Rb4HfTe4 in No. 121, Te-site S, 1 in every 16 substituted | MACE-MPA-0 (machine-learned potential) | energy of substitution -0.59 eV
Mg2CdZn3Te6 in No. 1, Mg-site Au (site 2 of 2), 1 in every 4 substituted | r2SCAN+rVV10 (remark: doubtful: it includes the strain energy of another functional's geometry) | energy of substitution 2.71 eV
GaAlS3 in No. 155, S-site Sb (site 1 of 2), 1 in every 24 substituted | r2SCAN | energy of substitution 3.28 eV
niobium(II) sulfide (NbS) in No. 156, Nb-site Ni, 1 in every 18 substituted | r2SCAN+rVV10 | energy of substitution 0.88 eV